With optB88-vdW, we obtain for the (010) surface of Ge5Si [P21/m] (8.0 Å film, hydrogen-capped) (remark: doubtful: it includes the strain energy of another functional's geometry) a surface energy relative to the bulk and H2 molecules of 0.428 J/m². Calculations on a (10-10)-oriented Sn2GeSi surface [P-3m1, no. 164] (3.7-Å-thick slab passivated with hydrogen) with PBEsol yield a surface energy relative to the bulk and H2 molecules of 0.224 J/m².